First-principles data

We ran SevenNet-l3i5 (machine-learned potential) on CeSnO4 [P4/mmm] (-4.5% biaxial strain in the (001) plane) and found that its E_strain is 68.61 meV/atom and its average in-plane stress (σxx + σyy)/2 (tensile > 0) is -19.50 GPa.